Computed values

DFT-HSE06 gives substitutional fluorine on the oxygen site (F_O) (site 3 of 4) in SnGe3O8 in Pmmm, #47 (1 in 32) a computed widest gap in the density of states around EF of 2.682 eV and a computed E_LUMO − E_HOMO of 0.000 eV. HLE17 predicts that Rb3RhCl2F4 in C2/m, #12 (remark: doubtful) has a CBM effective mass of 6.91 m0. DFT-r2SCAN gives SrGaTaO5 in C2/c, #15 a CBM effective mass of 0.75 m0. DFT-PBEsol gives a TiCu2(10-10) slab in P6_3/mmc, #194 (8.3 Å film) a computed Eg of 0.00 eV. DFT-HSE06 predicts that Cd substituting for Ag in AgSn5 in Fmmm (1 in 4) has a substitutional energy of 0.18 eV. DFT-PBEsol gives neutral antimony on the palladium site (Sb_Pd) (11-fold site) in BaPd6Sb4 in P-6m2, #187 (33-atom cell) a density of states within about 0.4 eV of the Fermi energy of 0.423 states/eV per atom. PET-OMAD-S (machine-learned potential) gives a Nb5Al3(1 0 1) slab in I4/mcm, #140 (4.5 Å film) a surface energy per unit area of 2.08 J/m^2. DFT-r2SCAN predicts that the (001) surface of Ti3CuAl2 in P2/m (20.5 Å film) has a mean nearest-neighbor separation of 2.726 angstrom, a film thickness (nucleus to nucleus) of 18.58 angstrom and a shortest interatomic contact of 2.656 angstrom. HSE06+D3(BJ) gives neutral sulfur on the selenium site (S_Se) (site 1 of 4) in Hf2TiS2Se4 in P3m1, #156 (36-atom cell, from the pure elements) (remark: doubtful: it includes the strain energy of another functional's geometry) a formation enthalpy of -0.29 eV. HISS predicts that the (001) surface of NpSi in Cmcm (17.0 Å film) (remark: doubtful: it includes the strain energy of another functional's geometry) has a surface energy per unit area of 1.14 J/m^2. MACE-MPA-0+D3(BJ) (machine-learned potential) predicts that Rb2NaMnH6 in P-3m1, #164 has a formation energy of -0.23 eV/atom. PET-OMat-S (machine-learned potential) predicts that BaSrMg2In6 in C222 has a cell volume per atom of 29.6 Å^3/atom. DFT-HSE06 gives the (11-20) surface of ZrTa2NbN4 in P-6m2 (6.0 Å film) a density of states within about 0.2 eV of the Fermi energy of 0.376 states/eV per atom. DFT-r2SCAN predicts that RhCo2Ni2Al5 in P4/mmm has a formation energy of -0.72 eV/atom. DFT-PBEsol gives substitutional tin on the niobium site (Sn_Nb) (site 2 of 2) in Ta2Nb3VN6 in P-6m2, #187 (1 in 12) a density of states within about 0.4 eV of the Fermi energy of 0.291 states/eV per atom. DFT-PBEsol predicts that substitutional vanadium on the titanium site (11-fold site) in Ti2Si3 in Fmmm, #69 (1 in 12) has a substitutional energy of 1.15 eV.